With DFT (r2SCAN), we obtain for the (010) surface of Mg4La2PtAg (Amm2) (4.4 Å film) a surface formation energy of 0.93 J/m^2.
Calculations on Rh substituting for Ir (Rh_Ir) in A15 IrTi3 (1 of 8 replaced) with PET-OMat-S (machine-learned potential) yield a substitution energy of 0.57 eV.
Calculations on a neutral Rh-on-Cr antisite in CrRh2Co (I4/mmm) (32-atom cell) with DFT (PBEsol) (remark: doubtful) yield a DOS within ~0.4 eV of E_F of 1.249 states/eV per atom, a spin polarization near the Fermi level of -21.67 %, a total spin magnetic moment of the cell of 6.205 μB and a largest single-site spin moment (m_max) of 1.425 μB.
With DFT (r2SCAN), we obtain for PbSnS2 (P-3m1) an E_form of -0.55 eV/atom.